Computed values

Calculations on Au<sub>2</sub>ZnAl (space group C2/m, monoclinic) with DFT-r2SCAN yield a CIELAB lightness L* of 89, a color coordinate a* of 0.00, a b* value of 0.00 and a C* value in CIELAB color space of 1. With DFT-r2SCAN, we obtain for Nb<sub>3</sub>FeB<sub>7</sub> (space group Cmcm, orthorhombic) a CIELAB lightness L* of 81, a color coordinate a* of 1, a b* value of 5 and a C* value in CIELAB color space of 5. Calculations on Ru<sub>2</sub>Zn<sub>3</sub> (space group P4<sub>1</sub>32, cubic) with DFT-r2SCAN yield a CIELAB lightness L* of 80, a color coordinate a* of 1, a b* value of -2 and a C* value in CIELAB color space of 2. With DFT-r2SCAN, we obtain for Y<sub>6</sub>P<sub>3</sub>TeSe<sub>2</sub> (space group C2/m, monoclinic) a CIELAB lightness L* of 52, a color coordinate a* of -7, a b* value of -11 and a C* value in CIELAB color space of 12. Calculations on Sc2CuGa2 (space group C2/m) with DFT-r2SCAN yield a CIELAB lightness L* of 74, a color coordinate a* of 2, a b* value of 5 and a C* value in CIELAB color space of 5. Calculations on Ti<sub>4</sub>GaN<sub>2</sub> (space group Cmcm, orthorhombic) with DFT-r2SCAN yield a CIELAB lightness L* of 75, a color coordinate a* of 1, a b* value of -1 and a C* value in CIELAB color space of 1. Calculations on Pd<sub>2</sub>Pt<sub>2</sub>SeS<sub>3</sub> (space group P-4m2, tetragonal) with DFT-r2SCAN yield a CIELAB lightness L* of 71, a color coordinate a* of 3, a b* value of -2 and a C* value in CIELAB color space of 3. With DFT-r2SCAN, we obtain for Ti<sub>5</sub>Nb<sub>2</sub> (space group C2/c, monoclinic) a CIELAB lightness L* of 81, a color coordinate a* of 1, a b* value of 1 and a C* value in CIELAB color space of 1. With DFT-r2SCAN, we obtain for BaAu<sub>2</sub>Si (space group I-42d, tetragonal) a CIELAB lightness L* of 72, a color coordinate a* of 2, a b* value of 3 and a C* value in CIELAB color space of 3. Calculations on Zr<sub>2</sub>N (space group P4<sub>2</sub>/mnm, tetragonal) with DFT-r2SCAN yield a CIELAB lightness L* of 72, a color coordinate a* of -1, a b* value of 2 and a C* value in CIELAB color space of 2. With DFT-r2SCAN, we obtain for Ca<sub>4</sub>Au (space group Pm-3m, cubic) a CIELAB lightness L* of 87, a color coordinate a* of -5, a b* value of 11 and a C* value in CIELAB color space of 12. Calculations on HfNbGa6 (space group P4/mmm) with DFT-r2SCAN yield a CIELAB lightness L* of 78, a color coordinate a* of -1, a b* value of -5 and a C* value in CIELAB color space of 5. With DFT-r2SCAN, we obtain for La<sub>2</sub>Pd<sub>4</sub>InSn<sub>3</sub> (space group P-4m2, tetragonal) a CIELAB lightness L* of 77, a color coordinate a* of -2, a b* value of 21 and a C* value in CIELAB color space of 21. With DFT-r2SCAN, we obtain for ScZn<sub>3</sub> (space group Fm-3m, cubic) a CIELAB lightness L* of 76, a color coordinate a* of 4, a b* value of 2 and a C* value in CIELAB color space of 4. Calculations on Ca<sub>5</sub>Ag<sub>5</sub>Zn<sub>2</sub> (space group C2/m, monoclinic) with DFT-r2SCAN yield a CIELAB lightness L* of 88, a color coordinate a* of 1, a b* value of 3 and a C* value in CIELAB color space of 3. Calculations on BaPdZrSe<sub>3</sub> (space group P2<sub>1</sub>/m, monoclinic) with r2SCAN+rVV10 yield a CIELAB lightness L* of 65, a color coordinate a* of -1, a b* value of 3 and a C* value in CIELAB color space of 3.